Simulation summary

PBEsol ΔSCF on r²SCAN+rVV10 geometries gives a surface Hf atom (bonded to 4 F and 4 O; 2.2 Å below the adsorbate-free surface's top heavy atom; one of 2 alike) beside reacted HfI4 (split into HfI3 (on F) and I (on Hf)) on fluorinated (-111) face of monoclinic-phase HfO₂ carrying 18.3 fluorine atoms per square nanometer (θ = 0.76 nm⁻²) (remark: its lab check passed, but had no case like this; the surface is metastable, as it has a lower form; its calibration, in a metal, may not carry over; other products may be lower; less sure, as electrons probably drifted into a level that the hole pulls down; less sure for a transition metal in a compound) a Hf 4f7/2 binding energy (referenced to the vacuum level of the adsorbate-free surface, calibrated to one measured line) of 24.36 eV.